{"formula": "monoclinic HfO2", "case": "complex formed by a vacant O site and Ba at the Hf position, O site, CN = 3 (Hf), d_avg = 2.08 Å, M = 1 μB (q = +1), 0 μB (q = 0)", "xc": "r2SCAN", "remark": "one charge is never the lowest (negative U); the host also self-traps holes; such energies were too low in their lab check", "vertical photoionization energy (hole release from charge +1) [eV]": 1.21}